Calculated properties

- Y2ScInN4 (R3m), neutral In-on-Y antisite (site 1 of 2), 32-atom cell, from the pure elements: SevenNet-0 (machine-learned potential) formation energy 3.8 eV
- Ni(110) surface, 4.9 Å thick: DFT-PBEsol density of states within about 0.2 eV of the Fermi level 2.095 states/eV per atom, spin polarisation near the Fermi level -83.83 %, largest spin moment on one atom 0.727 μB